First-principles data

ordered Sc0.75In0.25N (C2/m, no. 12), Ga atom occupying an In lattice site (Ga_In), site fraction 1/4 by r2SCAN → lattice constant a 20.97 Å, lattice constant b 3.202 Å, lattice constant c 5.550 Å, mean distance from the doped site to its 6 nearest neighbours 2.216 Å, change in volume per atom -1.604 %
D023 ZrAl3 (I4/mmm), Pb substituting for Al (site 1 of 3), 1 in 30 by PBEsol → lattice constant a 4.000 Å, lattice constant c 17.29 Å, mean distance from the doped site to its 12 nearest neighbours 2.968 Å, change in volume per atom 1.410 %
ordered ZnS0.75Se0.25 (P3m1, no. 156), As atom occupying a S lattice site (As_S) (site 3 of 3), 16.7% As substitution by PBEsol → lattice constant a 3.820 Å, lattice constant c 12.81 Å, mean distance from the doped site to its 4 nearest neighbours 2.447 Å, change in volume per atom 1.410 %
ordered W0.5Mo0.5O3 (Pc, no. 7) by PBEsol → lattice constant a 5.307 Å, lattice constant b 5.241 Å, lattice constant c 7.748 Å